Simulation summary

| Formula | Space group | Method | Surface energy per unit area [J/m2] |
|---|---|---|---|
| Cu4BaP2 (11-20) | R-3m, #166 | DFT (r2SCAN) | 0.78 |